At the PBEsol level, a Sr-for-Tm substitution (SrTm) in TmH3 (thulium trihydride) in P63/mmc (1-in-6 replacement) shows a spin polarisation near the Fermi level of -92.21 %, a net spin moment of the cell of 8.692 μB and a largest spin moment on one atom of 1.661 μB.
According to r2SCAN, a Zn-for-Ge substitution (ZnGe) in Fe6AlGe in P4/mmm (1-in-4 replacement) has a density of states within about 0.4 eV of the Fermi level of 0.451 states/eV per atom, a spin polarisation near the Fermi level of -26.05 %, a net spin moment of the cell of 58.4 μB and a largest spin moment on one atom of 2.616 μB.
At the HSE06 level, a (100)-oriented FePdNi surface in I4mm (film thickness 6.5 Å) shows a net magnetic moment of 1.52 μB per atom.
At the PBEsol level, a (010) slab of Sr4RhAg (ca. 14 Å thick, in the ordered crystal's own setting) shows a work function of 2.65 eV.
At the PBEsol level, HfZr5C4 in C2/m shows a lowest optical phonon at the zone centre (negative if imaginary) of 142.8 cm⁻¹.
At the r2SCAN level, a Cr-for-Mn substitution (CrMn) in a sheet of CaMnCl4 (1-in-6 replacement) shows an ionization potential of 5.77 eV.
At the HSE06 level, a (100)-oriented RuPtNi2 surface in I-4m2 (film thickness 5.4 Å) (remark: doubtful: it includes the strain energy of another functional's geometry) shows a surface energy of 2.59 J/m².
At the PET-MAD-S 1.6+D3(BJ) (machine-learned potential) level, BaTiS4 in C2/c shows a formation energy of -1.63 eV per atom.
At the r2SCAN level, AgFeZr2F11 in C2/m shows a largest spin moment on one atom of 3.580 μB.
According to optPBE-vdW, ordered Mg0.25Cd0.75Se0.5Te0.5 in P3m1 has a calculated widest gap near the Fermi level of 0.324 eV and a calculated gap between filled and empty levels of 0.324 eV.
At the r2SCAN level, a Ga-for-Ge substitution (GaGe) in EuHgGeSe4 in Ama2 (1-in-4 replacement) shows a substitution energy of -1.10 eV.
At the PBEsol level, the neutral Se vacancy (VSe) (3-fold site) in Chevrel-phase Mo6BiSe8 (30-atom simulation cell) shows a density of states within about 0.4 eV of the Fermi level of 0.458 states/eV per atom.